First-principles data

PBE run on Si2GeSn in P3m1, trigonal (remark: without LO-TO splitting) finished: highest zone-center phonon = 440 cm⁻¹